Calculated properties

formula, case, functional, remark, result
RuH2(PF3)4/Al(CH3CH(CH2)CH3)3 thermal ALD process for RuAl on the Al-terminated RuAl(100) surface, "doses: 10 Pa for 2 s then 100 Pa for 10 s, with 5 s purges", a mean-field microkinetic model on r2SCAN+rVV10//rev-vdW-DF2 (worse than guessing on published processes), "this model missed its lab check; growth from the precursor alone may be false; the cycles deposit an excess of the co-reactant's metal, off the film's composition; the co-reactant alone keeps depositing its own metal", net Al growth per cycle (400 °C) 2.1e+06 atoms/nm²; net Ru growth per cycle (400 °C) 0.89 atoms/nm²
thermal atomic layer deposition of CoAl by sequential pulses of Co2(CO)8 and AlH3(N(CH3)3) on the Al/Co-terminated CoAl(110) surface, "doses: 10 Pa for 2 s then 100 Pa for 10 s, with 5 s purges", a mean-field microkinetic model on r2SCAN+rVV10//rev-vdW-DF2 (worse than guessing on published processes), "this model missed its lab check; growth from the precursor alone may be false; the model has no sink for the precursor's carbon, so any that stays limits growth; the slab's lower magnetic state isn't used; unlimited, CVD-like growth from an endless supply of gas, off the film's composition, with solid Al2O3 favoured; the co-reactant alone keeps depositing its own metal", net Al growth per cycle (100 °C) 46000 atoms/nm²; net Co growth per cycle (100 °C) 0.27 atoms/nm²
"thermally activated (plasma-free) ALD of Al3Ti on Al3Ti(110) with Al termination, exposures in the order TiBr4, AlI3, H2", "doses: 10 Pa for 2 s then 100 Pa for 10 s then 100 Pa for 10 s, with 5 s purges", a mean-field microkinetic model on r2SCAN+rVV10//rev-vdW-DF2 (worse than guessing on published processes), "this model missed its lab check; no growth of Al3Ti; that may be false, as this functional puts deposition too far uphill; the outcome rests on a by-product's vapour pressure, which is very unsure", net Al growth per cycle (200 °C) -0.030 atoms/nm²; net Ti growth per cycle (200 °C) -0.0098 atoms/nm²
"thermal ALD of TiAl on Al-terminated γ-TiAl(110) from TiBr4, then AlH3(N(CH3)3)", "doses: 10 Pa for 2 s then 100 Pa for 10 s, with 5 s purges", a mean-field microkinetic model on r2SCAN+rVV10//rev-vdW-DF2 (worse than guessing on published processes), "this model missed its lab check; some by-products' volatility is assumed; the slab's lower magnetic state isn't used; growth, off the film's composition; the co-reactant alone keeps depositing its own metal; the outcome rests on a by-product's vapour pressure, which is very unsure", net Al growth per cycle (200 °C) 0.73 atoms/nm²; net Ti growth per cycle (200 °C) 0.24 atoms/nm²
thermal RhAl ALD sequence Rh(CH2CHCH2)(CO)2/purge/Al(CH3CH(CH2)CH3)3/purge on Al/Rh-terminated RhAl(110), "doses: 10 Pa for 2 s then 100 Pa for 10 s, with 5 s purges", a mean-field microkinetic model on rev-vdW-DF2 (worse than guessing on published processes), "this model missed its lab check; the model has no sink for the precursor's carbon, so any that stays limits growth; no growth of RhAl, with solid C favoured; that may be false, as this functional puts deposition too far uphill; not yet steady", net Al growth per cycle (100 °C) 0.018 atoms/nm²; net Rh growth per cycle (100 °C) 0.030 atoms/nm²
"thermal ALD of IrAl on Al/Ir-terminated IrAl(110) from Ir(EtCp)(cod), then Al(CH3)3, then H2", "doses: 10 Pa for 2 s then 100 Pa for 10 s then 100 Pa for 10 s, with 5 s purges, cod: 1,5-cyclooctadiene", a mean-field microkinetic model on optB88-vdW//rev-vdW-DF2 (worse than guessing on published processes), "this model missed its lab check; the model has no sink for the precursor's carbon, so any that stays limits growth; no growth of IrAl, with solid Al4C3 favoured; that may be false, as this functional puts deposition too far uphill; not yet steady", net Al growth per cycle (300 °C) 0.84 atoms/nm²; net Ir growth per cycle (300 °C) 0.0064 atoms/nm²
"thermal ALD of NiAl on Al/Ni-terminated NiAl(110) from NiCp(NO), then Al(N(CH3)2)3, then H2", "doses: 10 Pa for 2 s then 100 Pa for 10 s then 100 Pa for 10 s, with 5 s purges", a mean-field microkinetic model on rev-vdW-DF2 (worse than guessing on published processes), "this model missed its lab check; the model has no sink for the precursor's carbon, so any that stays limits growth; saturation is unsure, as dense layers rebuild the surface; no growth of NiAl, with solid Al2O3 favoured; that may be false, as this functional puts deposition too far uphill; the co-reactant alone keeps depositing its own metal; not yet steady", net Al growth per cycle (300 °C) 0.00 atoms/nm²; net Ni growth per cycle (300 °C) 0.0083 atoms/nm²; net Al growth per cycle (400 °C) 0.082 atoms/nm²; net Ni growth per cycle (400 °C) 0.056 atoms/nm²
"thermal ALD of CuAl2 on Al-terminated θ-CuAl2(001) from Cu(hfac)(vtms), then Al(CH3)3", "doses: 10 Pa for 2 s then 100 Pa for 10 s, with 5 s purges, hfac: hexafluoroacetylacetonate, vtms: vinyltrimethylsilane, SiC5H12", a mean-field microkinetic model on RPBE//rev-vdW-DF2 (worse than guessing on published processes), "this model missed its lab check; the model has no sink for the precursor's carbon, so any that stays limits growth; saturation is unsure, as dense layers rebuild the surface; the cycles deposit an excess of the co-reactant's metal, with solid C favoured; the co-reactant alone keeps depositing its own metal", net Al growth per cycle (400 °C) 2.2 atoms/nm²; net Cu growth per cycle (400 °C) 0.00 atoms/nm²
thermal ALD cycle Ta(CH3)3Cl2 → purge → AlH(CH3)2 → purge for Al3Ta on the Al-terminated (110) surface of Al3Ta, "doses: 10 Pa for 2 s then 100 Pa for 10 s, with 5 s purges", a mean-field microkinetic model on optB88-vdW//rev-vdW-DF2 (worse than guessing on published processes), "this model missed its lab check; growth from the precursor alone may be false; the model has no sink for the precursor's carbon, so any that stays limits growth; saturation is unsure, as dense layers rebuild the surface; the cycles deposit an excess of the co-reactant's metal; the amount may depend on the film's assumed reach; the co-reactant alone keeps depositing its own metal", net Al growth per cycle (300 °C) 98 atoms/nm²; net Ta growth per cycle (300 °C) 20 atoms/nm²
thermal ALD growth of Al3Sc (Sc(acac)3 → AlI3 → H2) on Al3Sc(111) with Al/Sc termination, "doses: 10 Pa for 2 s then 100 Pa for 10 s then 100 Pa for 10 s, with 5 s purges, acac: acetylacetonate", a mean-field microkinetic model on optB88-vdW//rev-vdW-DF2 (worse than guessing on published processes), "this model missed its lab check; the model has no sink for the precursor's carbon, so any that stays limits growth; etching, with solid C favoured; that may be false, as this functional puts deposition too far uphill; the amount may depend on the film's assumed reach", net Al growth per cycle (400 °C) -11 atoms/nm²; net Sc growth per cycle (400 °C) -3.8 atoms/nm²